Calculated properties

Task: estimate the r²SCAN result for the AgZnF5 (2 0 -1) surface in C2/c, #15.
Answer: surface energy γ 0.4 J/m²

Q: What does r²SCAN give for MoBO3 in R-3c, #167?
A: The K0 is 197 GPa.

Q: What does r²SCAN give for Sc3ZrTiN5 in R3m, #160?
A: The V/N is 11 Å^3/atom.

Q: What does HSE give for cinnabar HgTe in P3121?
A: The theoretical E_gap is 1.0 eV.
Experimentally, HgTe (phase not stated) has a band gap of 0.0 eV (zero-gap material).

Task: estimate the HSE result for Zn5Te4S in Imm2, #44.
Answer: theoretical lowest direct bandgap 2.00 eV

Task: estimate the r²SCAN+rVV10 result for TaSi2P4 in R3m.
Answer: K0 53 GPa

Task: estimate the r²SCAN result for ScHfN2 in I41/amd.
Answer: ΔEf -2.1 eV per atom

Task: estimate the DD-r²SCANH with spin-orbit coupling result for InHfTaO6 in P4_2nm, #102.
Answer: Eg^dir − Eg (DD-r2SCANH) 0.00 eV

Task: estimate the r²SCAN result for Ti3Nb2C3N2 in P6_3mc, #186.
Answer: ΔEf -1.2 eV per atom

Q: What does r²SCAN give for the Sc3AlH (1 1 0) surface in Pm-3m, #221?
A: The electron work function is 2.9 eV.

Q: What does phonons alone in r²SCAN, at 300 K give for La3PdGa3Si2 in P-62m, #189 (spin-orbit: if heavy)?
A: The phonon contribution to the electrical resistivity at room temperature at the r2SCAN level, with any spin-orbit coupling (SOC) correction included is 139.76 uOhm cm and the electron λ_mfp (300 K, r2SCAN, any SOC correction applied) is 2.9 nm.

Q: What does Boltzmann equation in r²SCAN+D4 give for Ge2SeS in Pmc2_1, #26?
A: The off-diagonal share of the lattice thermal conductivity at room temperature from r2SCAN Boltzmann transport is 2.00 %, the mean κ_lat at room temperature obtained by solving the phonon Boltzmann equation with r2SCAN force constants is 4.92 W/mK, the r2SCAN+vdW average phonon linewidth-to-frequency ratio at room temperature is 1.2 %, the lowest directional κL at room temperature (r2SCAN+vdW) is 1.62 W/mK and the κL anisotropy (max/min) at room temperature from the r²SCAN phonon BTE is 5.98.

Q: What does HSE give for ZrV(BO3)2 in R-3, #148?
A: The theoretical lowest direct bandgap is 2.56 eV.

Q: What does r²SCAN give for the Ti3C2Cl2 (0001) surface in R-3m, #166?
A: The surface energy γ is 0.0 J/m².

Q: What does r²SCAN+rVV10 give for NaCu5S3 in P6_322, #182?
A: The V/N is 16 Å^3/atom.

Task: estimate the r²SCAN+D4 result for As2TeSe2 in R-3m, #166.
Answer: magnetic moment 0.0 μ_B/atom

Q: What does SCAN give for TiTaO2 in R-3m?
A: The density ρ is 9.30 g/cm³ and the Fermi-level density of states is 0.44 per eV per atom.

Q: What does evGW0 give for chalcopyrite BeCN2 in I-42d?
A: The theoretical E_gap is 6.0 eV.

Q: What does Boltzmann equation in PET-MAD, on a structure that the potential relaxed and DFT didn't give for NaGa3SnP4 in P3m1 (temperature: 300)?
A: The proportion of lattice thermal conductivity due to interband phonon tunnelling at room temperature (Boltzmann transport, machine-learned interatomic potential) is 0.82 %, the MLIP-BTE ratio of four-phonon to total scattering for heat-conducting modes at room temperature is 13.9 %, the phonon mean free path at 50% cumulative lattice thermal conductivity at room temperature (BTE, machine-learning potential) is 44.3 nm, the lattice contribution to the a-axis thermal conductivity at room temperature (MLFF + BTE) is 12.08 W/mK, the BTE-calculated LTC along the b axis at room temperature using a machine-learning force field (MLFF) is 12.08 W/mK and the κL along c at room temperature (MLIP-BTE) is 1.86 W/mK.

Task: estimate the HSE result for Ca5P8 in C2/m.
Answer: lattice contribution to the a-axis thermal conductivity at room temperature (HSE06 + BTE) 4.21 W/mK, κph,b (300 K, HSE06 BTE) 4.07 W/mK, lattice thermal conductivity along the c axis at room temperature (BTE, HSE06) 4.97 W/mK, κ-weighted median phonon MFP (HSE06, BTE, 300 K) 25.3 nm, direction-averaged LTC in the isotopically pure limit at room temperature (phonon BTE at the HSE06 level) 4.57 W/mK and fractional four-phonon scattering rate Γ4/Γ_tot of heat-carrying phonons at room temperature from the HSE06 Boltzmann transport equation (BTE) 9.9 %

Q: What does GGA-PBEsol give for the Li2Zn2InGa5As8 (0 1 1) surface in Pmm2, #25?
A: The surface energy γ is 0.7 J/m².

Task: estimate the HSE result for YSbO3 in R-3, #148.
Answer: theoretical E_gap 4.7 eV

Task: estimate the r²SCAN result for the CaPt2Be2 (0 0 1) surface in I4/mmm, #139.
Answer: surface energy γ 1.2 J/m²

Q: What does r²SCAN give for SrIr2O6 in C2/m, #12?
A: The magnetic moment is 0.0 μ_B/atom.